ordered Sc$_{0.125}$Al$_{0.875}$N (Cm, monoclinic), chlorine on the nitrogen site (Cl$_{\mathrm{N}}$), alloy with ordered site occupancy, 2a crystallographic site with 4 adjacent aluminum atoms, 1.94 Å away on average / r2SCAN meta-GGA / number of unpaired electrons in the +2 charge state: 0.0 / number of unpaired electrons in the +1 charge state: 1 / number of unpaired electrons in the 0 charge state: 0.0 / number of unpaired electrons in the -1 charge state: 1 / Cl site-projected magnetic moment inside the PAW augmentation sphere, defect charge -1: 0.02 μ_B
ceria (CeO$_{2}$) (Fm$\bar{3}$m, cubic), zinc in an interstitial position (Zn$_{\mathrm{i}}$) / r2SCAN meta-GGA (remark: a lower state may be missing) / number of unpaired electrons in the +2 charge state: 0.0 / number of unpaired electrons in the +1 charge state: 1
rhombohedral BaTiO$_{3}$, carbon in an interstitial position (C$_{\mathrm{i}}$) / r2SCAN meta-GGA (remark: the spin is unsure; a lower state may be missing) / number of unpaired electrons in the +4 charge state: 0.0 / number of unpaired electrons in the +2 charge state: 0.0 / number of unpaired electrons in the -1 charge state: 1 / number of unpaired electrons in the -2 charge state: 0.0 / C site-projected magnetic moment inside the PAW augmentation sphere, defect charge -1: 0.25 μ_B
2H-WS$_{2}$, phosphorus on the tungsten site (P$_{\mathrm{W}}$) / r²SCAN+rVV10 / number of unpaired electrons in the 0 charge state: 1 / number of unpaired electrons in the -1 charge state: 0.0 / P site-projected magnetic moment inside the PAW augmentation sphere, defect charge 0: 0.01 μ_B
WO3 (P21/c), interstitial F / r2SCAN meta-GGA (remark: the spin is unsure; a lower state may be missing) / number of unpaired electrons in the +2 charge state: 1 / number of unpaired electrons in the +1 charge state: 0.0 / number of unpaired electrons in the -1 charge state: 0.0 / F site-projected magnetic moment inside the PAW augmentation sphere, defect charge +2: 0.00 μ_B
wurtzite AlN (P6$_{3}$mc, hexagonal), potassium on the aluminum site (K$_{\mathrm{Al}}$) / r2SCAN meta-GGA / number of unpaired electrons in the -1 charge state: 1 / number of unpaired electrons in the -2 charge state: 0.0
ordered Hf$_{0.5}$Zr$_{0.5}$O$_{2}$ (Cmmm, orthorhombic), silicon on the zirconium site (Si$_{\mathrm{Zr}}$) / r2SCAN meta-GGA / number of unpaired electrons in the +2 charge state: 0.0 / number of unpaired electrons in the +1 charge state: 1 / number of unpaired electrons in the 0 charge state: 0.0
α-GeTe (R3m, rhombohedral), cobalt on the germanium site (Co$_{\mathrm{Ge}}$) / r²SCAN+rVV10 / number of unpaired electrons in the 0 charge state: 3 / number of unpaired electrons in the -1 charge state: 2 / number of unpaired electrons in the -3 charge state: 0.0 / Co site-projected magnetic moment inside the PAW augmentation sphere, defect charge 0: 2.35 μ_B / Co site-projected magnetic moment inside the PAW augmentation sphere, defect charge -1: 1.82 μ_B
ZnInGaO$_{4}$ (R3m, rhombohedral), antimony on the gallium site (Sb$_{\mathrm{Ga}}$) / r2SCAN meta-GGA / number of unpaired electrons in the +2 charge state: 0.0 / number of unpaired electrons in the +1 charge state: 1 / number of unpaired electrons in the 0 charge state: 0.0
In3AlAs4 (P-43m), Ru on In's site, an ordered alloy / r²SCAN+rVV10 (remark: the spin is unsure) / number of unpaired electrons in the +1 charge state: 0.0 / number of unpaired electrons in the 0 charge state: 1
Cu2O (Pn-3m), Pd on Cu's site / r2SCAN meta-GGA (remark: the spin is unsure) / number of unpaired electrons in the +1 charge state: 0.0 / number of unpaired electrons in the 0 charge state: 1 / number of unpaired electrons in the -1 charge state: 0.0 / Pd site-projected magnetic moment inside the PAW augmentation sphere, defect charge 0: 0.37 μ_B
3R-MoS2 (R3m), interstitial Mg / r²SCAN+rVV10 (remark: a lower state may be missing) / number of unpaired electrons in the +2 charge state: 0.0 / number of unpaired electrons in the +1 charge state: 1 / Mg site-projected magnetic moment inside the PAW augmentation sphere, defect charge +1: 0.02 μ_B